Simulation summary

amorphous Ta2O5 with 4.7 OH per nm², reaction C4H12NSi* + H2O → C4H13NOSi + H* at a full inhibitor layer of bis(dimethylamino)dimethylsilane (bound by SiMe2(NMe2)2 + H* → SiC4H12N* + C2H7N; 3.1 per nm²), 1.27 nm² cell, gas at 10 Pa by transition-state theory on ωB97M-V//r²SCAN+rVV10 (remark: r2SCAN+rVV10 missed its lab check on layers' densities and losses; a higher saddle may lie on the way; one patch of a glass that a learned potential made; the loss may only thin the layer; the slab has a lower form; with estimated vibrations) => base-10 logarithm of the per-site net rate in s⁻¹ at 150 °C, assuming no competing reactions -12.6, base-10 logarithm of the per-site net rate in s⁻¹ at 250 °C, assuming no competing reactions -10.2, base-10 logarithm of the per-site net rate in s⁻¹ at 350 °C, assuming no competing reactions -8.6, base-10 logarithm of the per-site net rate in s⁻¹ at 450 °C, assuming no competing reactions -7.4
6-atom Co cluster on the bare, p(2×2)-reconstructed Si(100) surface with buckled dimers, unreacted with the surface by HSE06+D3(BJ)//r²SCAN+rVV10 (remark: the same calculation in r2SCAN+rVV10 missed its lab check; an atom lies within the surface; a larger cell may hold a lower, longer shape; rests on an intact structure that is metastable against reacting with the surface; the program warned about an electronic state; its magnetic state differs between methods; the flat form isn't level) => energy of the heaped or upright form less the flat-lying form -0.45 eV
hexagonal MoSi2, tin at the silicon position, under the most favourable growth conditions for the dopant, Δμ_Sn = 0 eV and Δμ_Si = -0.49 eV relative to the elemental phases by r²SCAN with HSE06 band edges (remark: an unsure finite-size correction; the defect may not keep this charge in a larger cell; not checked against measurements) => defect formation energy of the -1 charge state for E_F at the valence band edge 2.60 eV, defect formation energy of the -2 charge state for E_F at the valence band edge 3.51 eV
single Mo adatom on free-standing graphene with a divacancy whose reconstruction gives three five-membered and three seven-membered rings, at its landing site by r²SCAN+rVV10 => electrons lost by Mo according to Bader charge analysis 0.97 e, atomic moment of molybdenum by Hirshfeld analysis 2.31 μ_B, total magnetic moment 2 μ_B, minimum Mo–C separation 2.00 angstrom
porous OSG (SiCOH) with CH3/Si = 2/3 (Si27C18O45H54 cell), one Cl2 molecule, most favorable site in one cell, center to nearest glass atom 2.94 Å before insertion, shortest contact after insertion 2.80 Å for Cl–O, no thermal motion by r²SCAN+rVV10 (remark: the glass is a bond-switching model; for the intact gas, which may also react with the glass) => maximum guest harmonic frequency in the frozen-host approximation 530 cm⁻¹, ω_harm of the guest (2nd highest mode, fixed host) 100 cm⁻¹, 3rd highest harmonic frequency of the guest (host atoms fixed) 80 cm⁻¹, harmonic vibrational frequency of the guest's 4th highest mode with the glass atoms frozen 40 cm⁻¹, harmonic vibrational frequency of the guest's 5th highest mode with the glass atoms frozen 40 cm⁻¹, harmonic vibrational frequency of the guest's 6th highest mode with the glass atoms frozen 30 cm⁻¹
amorphous SiO2 surface bearing 4.1 OH per square nanometre, etch step (*O)2SiF2 + HCl(g) + H2O(g) → (*O)SiClF2 + *OH + H2O(g) (HCl breaking the Si-O back bond, with H2O as the proton's relay; once the site has reacted with 1 HF), Si site, starting bonds (Å): F 1.57, F 1.58, O 1.59, O 1.61, cell 1.45 nm² by r²SCAN+rVV10 (remark: this method missed its lab check on barriers; one patch of a glass that a learned potential made; one site of one small amorphous model; the surface is metastable, as it has a lower form) => ΔE‡ relative to the adsorbed state 0.90 eV, E_TS − E_separated reactants -0.33 eV, transition-state energy relative to the adsorbed products 0.20 eV, overall activation barrier including product desorption (maximum energy increase from any state to a subsequent one) 1.21 eV
elementary step *PH → *H + *P on Ir(111) by rev-vdW-DF2 (remark: this method missed its lab check; the saddle is mainly another motion than the bond's breaking) => barrier height from the adsorbed reactant to the transition state 0.40 eV
bare monoclinic WO3(001), ordered monolayer of the thiol C4H10S (R-SH → RS* + H*, R = butyl, H* on a surface anion) by BEEF-vdW on rev-vdW-DF2 geometries (remark: not checked against measurements; a small difference, which magnifies errors; at one density or more, protons moved, so the layer isn't quite the equation's product) => ΔE per added molecule (1.84 → 3.69 molecules/nm², ΔE < 0 favorable) -0.9 eV